DFT results

ΔSCF with r2SCAN run on C_B(-2,0) C_B(0,0) C_B(0,1) C_N(-1,-1) C_N(0,-1) C_N(0,0) defect in hBN finished: triplet energy relative to the ground state = 1.04 eV